DFT results

| crystal | functional | remark | result |
|---|---|---|---|
| interface between a-HfZnO3 and 4H-SiC | r2SCAN with hybrid band edges | a learned potential made the glass | E_v(4H-SiC) - E_v(HfZnO3) 1.979 eV |
| I-42d SiO2(100) on P21/c La2SiO5(10-1) | r2SCAN+rVV10 | - | work of separation 1.24 J/m²; shortest distance across the interface 1.62 angstrom; interface dipole potential step ΔV 0.94 eV |